Simulation summary

Formula  Space group  Functional  Remark  Net moment [μB per atom]
MgPt5Ag3  P31m  r²SCAN  -  0.00
NbCr2C2  Cmcm  r²SCAN  -  0.00
ZrGeSb  P4/nmm  r²SCAN  -  0.00
KIr3O6  P-31m  r²SCAN  the magnetic order is undecided  0.07
Tl3AsSe3  R3m  r²SCAN+rVV10  -  0.00
ZnIBr  Pmmn  rev-vdW-DF2  -  0.00
MgWC2  R-3m  r²SCAN  -  0.00
Ni6PtGe  Fm-3m  r²SCAN  -  0.46